Formula	Symmetry	System	Functional	Remark	Lattice constant c [Å]
Te	#152	substitutional Be dopant, 11.1% Be doping	r2SCAN	doubtful	5.869